Calculated properties

With DFT (PBEsol), we obtain for ZnCd3TeSSe2 [Pm] (superlattice, 2/2 stacking) (remark: doubtful: the cells may differ in a second way, such as a distortion that only some of them made, so their differences needn't come from the stated change) a calculated bandgap of 0.41 eV.
With PBE+D2, we obtain for NbMoSe2S2 [P-6m2] (2 + 2 superlattice) a calculated bandgap of 0.00 eV.
With DFT (PBE), we obtain for Ni2GeSi [Pmn2_1] a calculated bandgap of 0.00 eV.
With GW (G0W0@PBE), we obtain for AlScB2N4 [P3m1] (superlattice, 1/1 stacking) a calculated bandgap of 3.10 eV.
Calculations on Ti2LaKO6 [Pmm2] with HSE06 hybrid DFT yield a calculated bandgap of 3.34 eV.
Calculations on PbSiSnGe [Pm] (superlattice, 2/2 stacking) with PBE+D3(BJ) yield a calculated bandgap of 0.00 eV.
With GW (G0W0@PBEsol), we obtain for Al2GaInP4 [P-4m2] (superlattice, 1/1 stacking) a calculated bandgap of 2.21 eV.
Calculations on Al2Ga2P3N [Amm2] (1 + 1 superlattice) with DFT-LDA yield a calculated bandgap of 0.00 eV.
With PBEsol0, we obtain for a two-dimensional structure of WS2 a calculated bandgap of 2.96 eV.
Calculations on MgHgO2 [P3m1] with r2SCAN meta-GGA (remark: doubtful: so small a gap may close between the k-points) yield a calculated bandgap of 0.09 eV.
With PBE0@PBE, we obtain for ZrHfBaSrO6 [P4/mmm] (superlattice, 2/2 stacking) a calculated bandgap of 5.93 eV.
With r2SCAN+rVV10, we obtain for VTi2ZrSi4 [Pmmm] a calculated bandgap of 0.00 eV.
Calculations on Ga2AlInP4 [P-42m] (1 + 1 superlattice) with TASK yield a calculated bandgap of 2.25 eV.
With HSE06@PBE, we obtain for GaAlN2 [P3m1] (superlattice, 4/4 stacking) a calculated bandgap of 3.76 eV.
With HSE06@PBE, we obtain for Ga3P2As [P-4m2] a calculated bandgap of 2.04 eV.
With r2SCANh, we obtain for Ba2TeSe [P4/nmm] (superlattice, 2/2 stacking) a calculated bandgap of 2.33 eV.